optB86b-vdW on r2SCAN geometries predicts that Mo migration by the vacancy mechanism in AuAl2 (Fm-3m) (on Al's site, paired with a vacancy of Al) (remark: not checked against measurements; activation energies built on it missed their lab check) has a top of the highest hop in which the guest moves (above the lowest guest-vacancy pair) of 2.35 eV.